Calculated properties

## otherwise Cl-covered Si(001)-2×1, reaction PH3(g) → PH2* + H* (dissociative adsorption) at the two atoms of one dimer (bare Si and bare Si), 2.36 nm² cell
transition-state theory on HSE06-D3(BJ)//r2SCAN+rVV10 with a ωB97M-V cluster correction results
remark: r2SCAN+rVV10 missed its lab check on barriers
log10(rate/s⁻¹) per free site from the gas at 1 Torr, 600 °C: 4.7
log10(rate/s⁻¹) per free site from the gas at 1 Torr, 800 °C: 4.3
log10(rate/s⁻¹) per free site from the gas at 1 Torr, 1000 °C: 4.0
log₁₀ of the first-order rate constant for reaction from the adsorbed state, in s⁻¹, at 400 °C: 5.7
log₁₀ of the first-order rate constant for reaction from the adsorbed state, in s⁻¹, at 600 °C: 7.3
log₁₀ of the first-order rate constant for reaction from the adsorbed state, in s⁻¹, at 800 °C: 8.3

## reaction Al(C2H5)(acac)* → Al(acac)* + C2H5* on Al-terminated RuAl(100), acac: acetylacetonate
rev-vdW-DF2 results
remark: this method missed its lab check
activation barrier relative to the adsorbed reactant: 1.53 eV

## gaseous AlCl2(OH), name: dichloro(hydroxo)aluminium
binary-encounter-Bethe (BEB) theory on Hartree-Fock orbitals with an ωB97M-V threshold results
remark: not checked against measurements
total electron impact ionisation cross-section at 100 eV: 9.70 Å²
total electron impact ionisation cross-section at 200 eV: 7.68 Å²
total electron impact ionisation cross-section at 500 eV: 4.49 Å²
total electron impact ionisation cross-section at 1000 eV: 2.71 Å²

## amorphous HfO2 with 6.7×10¹⁴ OH/cm², reaction O-H* + Hf(NMe2)4 → O-Hf(NMe2)3* + HNMe2 (Hf(NMe2)4 = tetrakis(dimethylamido)hafnium) at a full inhibitor layer of butylphosphonic acid (bound by BuPO3H2 + OH* → PC4H10O3* + H2O; 3.3 per nm²), less one molecule per cell,, cell footprint 1.19 nm², gas pressure set to 10 Pa
transition-state theory on HSE06-D3(BJ)//r2SCAN+rVV10 results
remark: not checked against measurements; one patch of a glass that a learned potential made; other bonds change too; with estimated vibrations
lg(r_net / s⁻¹) per site, competing pathways excluded, T = 150 °C: 3.9
lg(r_net / s⁻¹) per site, competing pathways excluded, T = 250 °C: 2.3
lg(r_net / s⁻¹) per site, competing pathways excluded, T = 350 °C: 0.9

## C-precovered Rh(111) (4.0 C per nm²) with adsorbed CNH, surface cell area 1.01 nm²
rev-vdW-DF2 results
q_Bader(ads): -0.19 e
work function change upon adsorption, ΔΦ: -0.31 eV
highest-frequency harmonic mode of the adsorbate: 3454 cm⁻¹

## amorphous In-Ga-Zn oxide (In:Ga:Zn = 1:3:2), Ga atom (bonded to 4 O; 3.27 Å from the defect) at an O vacancy (charge +2; the missing O was bonded to 1 In, 1 Ga and 2 Zn; nearest metals In at 2.4 Å, Zn at 2.5 Å, Zn at 2.8 Å, Ga at 3.0 Å and Ga at 3.3 Å)
HSE06 on r2SCAN geometries results
remark: such values missed their lab check; a learned potential made the glass
C_Q (e²qQ/h) of ⁷¹Ga: 14.2 MHz

## gas-phase ion-pair formation e⁻ + HiPr-amd → (CH3)2CHNC(CH3)NH⁻ + iPr⁺ + e⁻, parent molecule: N,N'-diisopropylacetamidine
PBE0-D3(BJ)//ωB97X-D3(BJ) results
remark: not checked against measurements
thermodynamic energy threshold E_thr at 0 K: 8.77 eV

## C15 Ni2La, r2SCAN-optimized geometry
LAK results
G/A (ballistic) across (001): 0.408 ×10¹⁵ S/m²
G/A (ballistic) across (110): 0.460 ×10¹⁵ S/m²
G/A (ballistic) across (111): 0.482 ×10¹⁵ S/m²

## gaseous AgCl, name: silver monochloride
binary-encounter-Bethe (BEB) theory on Hartree-Fock orbitals with an ωB97M-V threshold results
remark: not checked against measurements; Hartree-Fock's electronic state may differ from DFT's
total electron impact ionisation cross-section at 10 eV: 0.0144 Å²
total electron impact ionisation cross-section at 12 eV: 0.791 Å²
total electron impact ionisation cross-section at 15 eV: 1.98 Å²
total electron impact ionisation cross-section at 20 eV: 4.01 Å²
total electron impact ionisation cross-section at 30 eV: 6.55 Å²
total electron impact ionisation cross-section at 50 eV: 8.49 Å²

## Si-N bond-breaking reaction in wet etching of silicon nitride by aqueous HF plus H3O⁺ (cluster model Si(NH2)3-NHSiF3), 3 additional explicit water molecules, 1 M preassociated etchant, associative pathway
r2SCAN-D4/SMD//B3LYP-D4 results
remark: this method missed its lab check
Gibbs energy change ΔG for forming the prereaction complex from the separated reactants at 25 °C: -24.6 kJ/mol
Gibbs free energy of the first transition state (Si-O bond formation and H transfer) relative to the separated reactants at 25 °C: -1.8 kJ/mol
ΔG of the first intermediate (adduct) vs. separated reactants at 25 °C: -44.6 kJ/mol
Gibbs free energy of the second intermediate (adduct) relative to the separated reactants at 25 °C: -87.3 kJ/mol
free energy of the H-transfer transition state TS3 relative to the isolated reactants at 25 °C: -76.0 kJ/mol
Gibbs free energy change for forming the third intermediate (adduct) from the isolated reactants at 25 °C: -83.9 kJ/mol

## 2H-AlN, Pb dopant on an Al site, q = +1, without phonon-carrier scattering, orientational average
HSE06 (partly with r2SCAN force constants) + T-matrix and Boltzmann transport results
remark: the same calculation in r2SCAN missed its lab check on dopants that give free carriers; the defect's scattering is probably a little low; from a small supercell, whose images affect the defect strongly
lattice thermal conductivity at 300 K for a defect concentration of 1 × 10¹⁷ cm⁻³: 336 W m⁻¹ K⁻¹
κ_lat(300 K) at a defect concentration of 1×10¹⁸ cm⁻³: 313 W m⁻¹ K⁻¹
300 K lattice thermal conductivity at a defect density of 1E19 cm-3: 243 W m⁻¹ K⁻¹
phonon thermal conductivity at 300 K and a defect density of 1 × 10²⁰ cm⁻³: 115 W m⁻¹ K⁻¹
phononic thermal conductivity at 300 K with 1 × 10²¹ defects per cubic centimetre: 28.5 W m⁻¹ K⁻¹

## BBr3 on hydroxylated α-cristobalite SiO2(101) with 4.9 Q3 silanols per nm², 0.61 intact molecules per nm²
r2SCAN+rVV10 results
remark: this method missed its lab check
adsorption energy (negative if bound): -0.80 eV